amorphous SiO2 surface with OH groups at a density of 4.1 nm⁻², following the adsorption step Ru(PhEt)(Et-chd) + O-H* → O-Ru(PhEt)(Et-chd·H)*, reaction Ru(PhEt)(Et-chd·H)* + H2 → Ru(Et-chd·H)(H2)* + PhEt, cell footprint 1.45 nm² by HSE06-D3(BJ)//r²SCAN+rVV10 (remark: not checked against measurements; a lower path may exist; from a constrained structure, not a true saddle; one patch of a glass that a learned potential made; the precursor's own reaction is doubtful; the slab has a lower form) → activation energy Ea referenced to the adsorbed state 1.80 eV, ΔETS (vs. separated reactants) 1.71 eV
(2×1) Si(100) with H on every dimer atom, one each, etch step (*Si)2(*SiH)SiH + H2(g) → (*Si)(*SiH)SiH2 + *SiH (H2 breaking the Si-Si back bond), simulation cell with a 1.18 nm² cross-section parallel to the surface by rev-vdW-DF2//r²SCAN+rVV10 (remark: r2SCAN+rVV10 missed its lab check on barriers) → activation energy Ea, referenced to the adsorbed state 2.50 eV, apparent activation barrier relative to the separated reactants 2.45 eV, activation energy of the reverse reaction 1.86 eV, overall activation barrier (maximum energy increase from any state to a subsequent one) 2.50 eV